Simulation summary

| formula | space group | method | result | experimental value |
|---|---|---|---|---|
| Li3CuAt4 | #121 | r2SCAN+rVV10 shifted to the HSE06 gap | refractive index extrapolated to infinite wavelength 2.01; ion-clamped dielectric constant 4.05; index of refraction at 589 nm 2.09; long-wavelength refractive-index anisotropy 0.001; birefringence at 589 nm 0.002; Abbe number Vd 17 | - |
| C16H8Cl2Cu2N4O2 | #2 | r2SCAN+rVV10 shifted to the HSE06 gap | refractive index extrapolated to infinite wavelength 2.51; ion-clamped dielectric constant 6.32; long-wavelength refractive-index anisotropy 1.386; birefringence at 589 nm 1.576; direct absorption edge (α = 1 μm⁻¹) 1.02 eV; calculated optical absorption onset relative to Eg 0.21 eV | - |
| BiSe2 | C2/m | r2SCAN+rVV10 shifted to the HSE06 gap | refractive index extrapolated to infinite wavelength 3.88; ion-clamped dielectric constant 15.0; index of refraction at 589 nm 4.58; long-wavelength refractive-index anisotropy 0.390; birefringence at 589 nm 0.482; direct absorption edge (α = 1 μm⁻¹) 0.89 eV | - |
| Ba2GaNbO6 | #225 | r2SCAN shifted to the HSE06 gap | refractive index extrapolated to infinite wavelength 2.12; ion-clamped dielectric constant 4.50; index of refraction at 589 nm 2.17; Abbe number Vd 31; direct absorption edge (α = 1 μm⁻¹) 4.93 eV; calculated optical absorption onset relative to Eg 0.11 eV | - |
| MgZrRuSn | #216 | r2SCAN shifted to the HSE06 gap | refractive index extrapolated to infinite wavelength 4.34; ion-clamped dielectric constant 18.9; index of refraction at 589 nm 6.23; direct absorption edge (α = 1 μm⁻¹) 1.51 eV; calculated optical absorption onset relative to Eg 0.20 eV; direct absorption edge (α = 10 μm⁻¹) 2.10 eV | - |
| LiAlTeSe | Cc | r2SCAN+rVV10 shifted to the HSE06 gap | refractive index extrapolated to infinite wavelength 2.31; ion-clamped dielectric constant 5.33; index of refraction at 589 nm 2.43; long-wavelength refractive-index anisotropy 0.040; birefringence at 589 nm 0.054; Abbe number Vd 14 | - |
| Ba2BiMnS5 | Cmc21 | r2SCAN+rVV10 shifted to the HSE06 gap | refractive index extrapolated to infinite wavelength 2.90; ion-clamped dielectric constant 8.43; index of refraction at 589 nm 2.56; long-wavelength refractive-index anisotropy 0.380; birefringence at 589 nm 0.167; direct absorption edge (α = 1 μm⁻¹) 0.80 eV | - |
| Ag8SeCl6 | #148 | r2SCAN shifted to the HSE06 gap | refractive index extrapolated to infinite wavelength 2.29; ion-clamped dielectric constant 5.22; index of refraction at 589 nm 2.45; long-wavelength refractive-index anisotropy 0.014; birefringence at 589 nm 0.096; direct absorption edge (α = 1 μm⁻¹) 1.73 eV | - |
| RbPbMnCl5 | C2/c | r2SCAN+U+rVV10 shifted to the HSE06 gap | refractive index extrapolated to infinite wavelength 1.76; ion-clamped dielectric constant 3.11; index of refraction at 589 nm 1.81; long-wavelength refractive-index anisotropy 0.030; birefringence at 589 nm 0.032; Abbe number Vd 26 | - |
| SrGa4O7 | #15 | r2SCAN shifted to the HSE06 gap | refractive index extrapolated to infinite wavelength 1.71; ion-clamped dielectric constant 2.94; index of refraction at 589 nm 1.74; long-wavelength refractive-index anisotropy 0.023; birefringence at 589 nm 0.025; Abbe number Vd 42 | - |
| Sr2AlTiS5 | #36 | r2SCAN shifted to the HSE06 gap | refractive index extrapolated to infinite wavelength 2.21; ion-clamped dielectric constant 4.89; index of refraction at 589 nm 2.31; long-wavelength refractive-index anisotropy 0.100; birefringence at 589 nm 0.170; direct absorption edge (α = 1 μm⁻¹) 2.47 eV | - |
| K3LuSi3O9 | #31 | r2SCAN shifted to the HSE06 gap | refractive index extrapolated to infinite wavelength 1.57; ion-clamped dielectric constant 2.46; index of refraction at 589 nm 1.58; long-wavelength refractive-index anisotropy 0.013; birefringence at 589 nm 0.013; Abbe number Vd 64 | - |
| As2SeS2 | R-3m | r2SCAN+rVV10 shifted to the HSE06 gap | refractive index extrapolated to infinite wavelength 4.78; ion-clamped dielectric constant 22.8; index of refraction at 589 nm 6.01; long-wavelength refractive-index anisotropy 0.524; birefringence at 589 nm 0.633; direct absorption edge (α = 1 μm⁻¹) 1.35 eV | As2SeS2 (amorphous): refractive index = 2.55 (at 1550 nm) |
| C8H4N8Tl2 | #15 | r2SCAN+rVV10 shifted to the HSE06 gap | refractive index extrapolated to infinite wavelength 2.03; ion-clamped dielectric constant 4.13; index of refraction at 589 nm 2.12; long-wavelength refractive-index anisotropy 0.448; birefringence at 589 nm 0.546; Abbe number Vd 15 | - |
| K2V3Br8 | C2/m | r2SCAN+U+rVV10 shifted to the HSE06 gap | refractive index extrapolated to infinite wavelength 1.79; ion-clamped dielectric constant 3.20; index of refraction at 589 nm 1.82; long-wavelength refractive-index anisotropy 0.021; birefringence at 589 nm 0.025; Abbe number Vd 34 | - |
| CrTiV2O10 | P-4m2 | r2SCAN+rVV10 shifted to the HSE06 gap | refractive index extrapolated to infinite wavelength 2.33; ion-clamped dielectric constant 5.44; index of refraction at 589 nm 2.49; long-wavelength refractive-index anisotropy 0.180; birefringence at 589 nm 0.255; direct absorption edge (α = 1 μm⁻¹) 2.86 eV | - |
| AgGaSnS4 | #82 | r2SCAN+rVV10 shifted to the HSE06 gap | refractive index extrapolated to infinite wavelength 2.45; ion-clamped dielectric constant 6.02; index of refraction at 589 nm 2.64; long-wavelength refractive-index anisotropy 0.037; birefringence at 589 nm 0.049; direct absorption edge (α = 1 μm⁻¹) 2.62 eV | - |
| Mg2TeS4 | #43 | r2SCAN shifted to the HSE06 gap | refractive index extrapolated to infinite wavelength 3.04; ion-clamped dielectric constant 9.22; index of refraction at 589 nm 4.16; long-wavelength refractive-index anisotropy 0.403; birefringence at 589 nm 1.293; direct absorption edge (α = 1 μm⁻¹) 1.96 eV | - |
| Li4InTaO6 | #5 | r2SCAN shifted to the HSE06 gap | refractive index extrapolated to infinite wavelength 1.91; ion-clamped dielectric constant 3.64; index of refraction at 589 nm 1.94; long-wavelength refractive-index anisotropy 0.058; birefringence at 589 nm 0.064; Abbe number Vd 38 | - |
| SrWF6 | #148 | r2SCAN+U shifted to the HSE06 gap | refractive index extrapolated to infinite wavelength 1.49; ion-clamped dielectric constant 2.22; index of refraction at 589 nm 1.51; long-wavelength refractive-index anisotropy 0.013; birefringence at 589 nm 0.025; direct absorption edge (α = 1 μm⁻¹) 6.15 eV | - |
| BaBS3 | P1 | r2SCAN+rVV10 shifted to the HSE06 gap | refractive index extrapolated to infinite wavelength 2.16; ion-clamped dielectric constant 4.66; index of refraction at 589 nm 2.27; long-wavelength refractive-index anisotropy 0.342; birefringence at 589 nm 0.416; direct absorption edge (α = 1 μm⁻¹) 2.60 eV | - |
| ordered K2Se0.5S0.5 | #166 | r2SCAN+rVV10 shifted to the HSE06 gap | refractive index extrapolated to infinite wavelength 1.78; ion-clamped dielectric constant 3.18; index of refraction at 589 nm 1.86; long-wavelength refractive-index anisotropy 0.001; birefringence at 589 nm 0.001; Abbe number Vd 13 | - |
| EuC2O2N2 | #161 | r2SCAN shifted to the HSE06 gap | refractive index extrapolated to infinite wavelength 2.09; ion-clamped dielectric constant 4.38; index of refraction at 589 nm 2.78; long-wavelength refractive-index anisotropy 0.373; birefringence at 589 nm 0.630; direct absorption edge (α = 1 μm⁻¹) 2.17 eV | - |
| SrHgBe2F8 | #12 | r2SCAN shifted to the HSE06 gap | refractive index extrapolated to infinite wavelength 1.46; ion-clamped dielectric constant 2.14; index of refraction at 589 nm 1.47; long-wavelength refractive-index anisotropy 0.030; birefringence at 589 nm 0.032; Abbe number Vd 74 | - |